First-principles data

Q: What does HSE06 + spin-orbit coupling give for ZnSe0.625Te0.375/MgS0.25Se0.75 on InP(001)?
A: The electron barrier from the first layer into the second is 0.289 eV, the hole barrier from the first layer into the second is 1.50 eV, the calculated first layer's gap is 1.84 eV and the calculated second layer's gap is 3.62 eV.

Q: What does HSE06 + spin-orbit coupling give for the Hg0.375Mg0.625S0.9375Se0.0625/Cd0.875Zn0.125S heterojunction grown on Zn0.5625Mg0.4375Se(001)?
A: The electron barrier from the first layer into the second is -0.0632 eV, the hole barrier from the first layer into the second is -0.0690 eV, the calculated first layer's gap is 2.32 eV and the calculated second layer's gap is 2.19 eV.

Task: estimate the HSE06 + spin-orbit coupling result for the Al0.625In0.375P/Al0.4375In0.5625P heterojunction grown on Al0.4375In0.5625P(001).
Answer: electron barrier from the first layer into the second 0.162 eV, hole barrier from the first layer into the second -0.0238 eV, calculated first layer's gap 2.05 eV and calculated second layer's gap 2.19 eV

Task: estimate the HSE06 + spin-orbit coupling result for the germanium/Si0.1875Ge0.6875Sn0.125 heterojunction grown on Ge(110).
Answer: electron barrier from the first layer into the second -0.0304 eV, hole barrier from the first layer into the second -0.0820 eV, calculated first layer's gap 0.716 eV and calculated second layer's gap 0.604 eV

Task: estimate the HSE06 + spin-orbit coupling result for the Ga0.1875Al0.8125As/AlP0.125As0.875 heterojunction grown on GaAs(001).
Answer: electron barrier from the first layer into the second -0.157 eV, hole barrier from the first layer into the second 0.164 eV, calculated first layer's gap 1.97 eV and calculated second layer's gap 1.97 eV

Q: What does HSE06 + spin-orbit coupling give for the aluminum arsenide/AlP0.125As0.875 heterojunction grown on GaAs(001)?
A: The electron barrier from the first layer into the second is -0.0511 eV, the hole barrier from the first layer into the second is 0.0534 eV, the calculated first layer's gap is 1.97 eV and the calculated second layer's gap is 1.97 eV.

Task: estimate the HSE06 + spin-orbit coupling result for In0.8125Ga0.1875P/In0.9375Al0.0625P on In0.8125Ga0.1875P(110).
Answer: electron barrier from the first layer into the second 0.0616 eV, hole barrier from the first layer into the second -0.0282 eV, calculated first layer's gap 1.52 eV and calculated second layer's gap 1.56 eV

Task: estimate the HSE06 + spin-orbit coupling result for the gallium nitride/Al0.6875In0.3125N heterojunction grown on GaN(10−10).
Answer: electron barrier from the first layer into the second -0.186 eV and calculated first layer's gap 3.22 eV

Q: What does HSE06 + spin-orbit coupling give for In0.5625Ga0.4375As/In0.875Al0.125As on InAs(001)?
A: The electron barrier from the first layer into the second is 0.0925 eV, the hole barrier from the first layer into the second is 0.186 eV, the calculated first layer's gap is 0.208 eV and the calculated second layer's gap is 0.487 eV.

Q: What does HSE06 + spin-orbit coupling give for the GaSb0.5625As0.4375/gallium antimonide heterojunction grown on GaAs0.25Sb0.75(001)?
A: The electron barrier from the first layer into the second is 0.433 eV, the hole barrier from the first layer into the second is -0.256 eV, the calculated first layer's gap is 0.502 eV and the calculated second layer's gap is 0.679 eV.

Q: What does HSE06 + spin-orbit coupling give for the Ge0.5Si0.5/Ge0.375Si0.625 heterojunction grown on Si0.25Ge0.75(001)?
A: The electron barrier from the first layer into the second is -0.123 eV, the hole barrier from the first layer into the second is 0.0625 eV, the calculated first layer's gap is 0.826 eV and the calculated second layer's gap is 0.765 eV.

Task: estimate the HSE06 + spin-orbit coupling result for Zn0.4375Cd0.5625Se/Hg0.3125Cd0.0625Mg0.625S0.875Se0.125 on InP(001).
Answer: electron barrier from the first layer into the second 0.0911 eV, hole barrier from the first layer into the second 0.526 eV, calculated first layer's gap 1.68 eV and calculated second layer's gap 2.30 eV